{"formula": "Sc3Sr3Sb4", "sg": "No. 12", "xc": "r2SCAN meta-GGA", "ΔH_f [eV/atom]": -1.03}
{"formula": "ZrCo3O5", "sg": "No. 7", "xc": "r2SCAN+U", "calculated density [g/cc]": 5.47, "energy above the convex hull of competing phases [meV atom⁻¹]": 27}
{"formula": "BaBiAs2", "sg": "C2/m", "case": "(001) surface", "xc": "r2SCAN meta-GGA", "surface energy per unit area [J m-2]": 0.29}
{"formula": "Co3Fe5Hf2Sc2", "sg": "No. 187", "xc": "r2SCAN meta-GGA", "ΔH_f [eV/atom]": -0.24}